Simulation summary

compound	symmetry	system	expt.	theory	remark	result
ZrNbTi2O8	C222	-	-	DFT (PBE)	-	magnetization M 0.05 μ_B/atom
ordered AlP0.75Sb0.25	Amm2	-	-	SevenNet-l3i5 (machine-learned potential)	-	E_form -0.47 eV atom⁻¹
GaInN2	R-3m	-	-	DFT (PBEsol)	-	cell volume per atom 11.0 Å3/atom
W2Mo2Se3Te5	P3m1	-	-	rev-vdW-DF2	-	E_form -0.30 eV atom⁻¹
Al3B5N8	Cm	-	-	HSE06@PBE	-	calculated minimum direct band gap 4.677 eV
Li6CS	P-6m2	-	-	DFT (PBE)	-	D_calc 1.450 g/cm³; mean NN distance 2.161 angstrom; cell parameter a 3.972 angstrom; c-axis lattice parameter 7.184 angstrom; mean S-site bond distance (CN = 11) 2.590 angstrom
ScYN2	P4/mmm	-	-	DFT (PBE)	without LO-TO splitting	highest-frequency Γ mode without LO–TO splitting 515 1/cm
ordered MgS0.6Te0.4	R3m	-	-	DFT (PBE)	-	E_form -1.15 eV atom⁻¹
CSi9	I-4	-	-	HSE06@PBE	-	calculated band gap 1.34 eV
Y11OsFe3	Fm-3m	-	-	DFT (PBE)	-	maximum local spin moment 2.010 μ_B
InGa2As3	C2221	-	-	GFN1-xTB (tight binding)	-	cell volume per atom 24.2 Å3/atom
ordered Sn0.5Si0.5O2	R-3m	-	-	MACE-MPA-0 (machine-learned potential)	without LO-TO splitting	highest-frequency Γ mode without LO–TO splitting 1123 1/cm
Mg4NiZnGe2	P-3m1	-	-	DFT (PBE)	-	cell parameter a 4.267 angstrom; c-axis lattice parameter 19.31 angstrom
CoPt2Ni2Si4	P3m1	-	-	rSCAN	-	calculated band gap 0.00 eV
SrHfO3	P4/mbm	-	SrHfO3 (cubic perovskite, Pm-3m): band gap 6.1 eV	PBE0@PBE	-	calculated band gap 6.23 eV
SrAl2Ge2	P-3m1	-	-	DFT (PBE)	-	out-of-plane (c-axis) ρλ product 198.0 10⁻¹⁶ Ω m²
PdNiGe2	Pmn21	-0.75% biaxial strain in the (001) plane	-	DFT (PBEsol)	-	cell volume per atom 14.5 Å3/atom
SrCu2O3	Cmmm	-2.4% biaxial strain in the (010) plane	-	DFT (PBEsol)	-	density of states within about 0.2 eV of the Fermi energy 0.323 states/eV per atom; E_strained − E_unstrained 9.699 meV/atom; average in-plane normal stress (+ tensile, − compressive) -4.607 GPa
InLuO3	R32	-	-	DFT (PBE)	-	cell volume per atom 13.7 Å3/atom
ordered Ga0.5Al0.5Sb	Pmc21	-	-	DFT (PBEsol)	-	orientationally averaged effective hole mass (harmonic average) 0.116 m₀
KNa2BN2	I4/mmm	-	-	DFT (LDA)	-	cell volume per atom 14.3 Å3/atom
SnHfSi2O8	Imm2	-	-	MACE-MPA-0 (machine-learned potential)	-	E_form -2.63 eV atom⁻¹
Ru	-	-1% biaxial strain in the (0001) plane	-	DFT (LDA)	without LO-TO splitting	highest-frequency Γ mode without LO–TO splitting 275 1/cm
TiTaAl6	P4/mmm	+0.5% biaxial strain in the (001) plane	-	DFT (r2SCAN)	-	density of states within about 0.2 eV of the Fermi energy 0.268 states/eV per atom
ReWS4	P-6m2	-	-	PBE+D3(BJ)	-	cell volume per atom 17.1 Å3/atom
GeSSe	P3m1	-	-	optB88-vdW	-	softest optical mode frequency at q = 0 (negative if unstable) 129.1 1/cm
RuNi2Si	Fm-3m	-	-	DFT (PBEsol)	-	density of states within about 0.2 eV of the Fermi energy 1.235 states/eV per atom; average Fermi velocity 1.689 10⁵ m/s
Ti2GeSiO8	C2/m	on the lattice of Sn2GeSiO8	-	DFT (r2SCAN)	-	average electron effective mass 0.65 m₀
WMoS2Te2	-	two-dimensional crystal, +3% biaxial strain in its plane	-	DFT (PBEsol)	-	average electron effective mass 0.40 m₀
InAlO3	C2/m	-	-	SevenNet-l3i5 (machine-learned potential)	-	cell volume per atom 11.2 Å3/atom
PbZnTe2	P63mc	-	-	rVV10	-	average electron effective mass 0.20 m₀
high-temperature clinoenstatite (MgSiO3)	-	-0.5% biaxial strain in the (010) plane	-	PET-OMat-S (machine-learned potential)	-	E_strained − E_unstrained 0.372 meV/atom; average in-plane normal stress (+ tensile, − compressive) -1.160 GPa